With DFT-PBEsol, we obtain for a (112̄0)-oriented surface of Al₃P₂As [P3m1, trigonal] (thickness t = 3.9 Å) an ionization potential of 5.91 eV.

Calculations on lithium fluoride with DFT-PBEsol yield a mean electronic relative permittivity of 2.068, a long-wavelength refractive index (mean over directions) of 1.438 and a birefringence (extraordinary less ordinary index) of 0.000. Measurements on it find an electronic permittivity of 1.92 (square of refractive index) and a refractive index of 1.39 (visible spectrum).

With PBE+D3(BJ), we obtain for cubic perovskite potassium bismuthate a volume of 15.8 Å³ per atom.

With PET-MAD-S 1.6 (machine-learned potential), we obtain for Na₅LiCl₄Br₂ [C2, monoclinic] a formation energy of -2.02 eV per atom.

With PET-OMAD-S+D3(BJ) (machine-learned potential), we obtain for HfZr3Si4Se4 [I4mm] a shear modulus (Hill average) of 83.84 GPa, a Young's modulus (Hill average) of 205.3 GPa, a highest zone-centre vibration of the computed cell of 380.7 cm⁻¹, an energy of mixing from ZrSiSe and HfSiSe in the P4/nmm structure of 0.123 meV/atom, a Poisson's ratio (Hill average) of 0.225 and a longitudinal speed of sound in a polycrystal of 5.770 km/s.

With DFT-PBE, we obtain for a (001)-oriented surface of SnGeO₄ [P4̄2₁m, tetragonal] (thickness t = 18.3 Å) a calculated band gap of 0.15 eV.

With DFT (LDA), we obtain for a (101)-oriented surface of dicobalt boride [I4/mcm, tetragonal] (thickness t = 4.8 Å) a calculated band gap of 0.00 eV. Experiment gives bulk Co2B (I4/mcm) a band gap of 0 eV (a metal, no gap).

Calculations on the (11-20) surface of wurtzite CuCl [P63mc] (5.6 Å film) with DFT-PBEsol yield a calculated band gap of 2.09 eV. In experiments on bulk CuCl (F-43m), the band gap is 3.4 eV.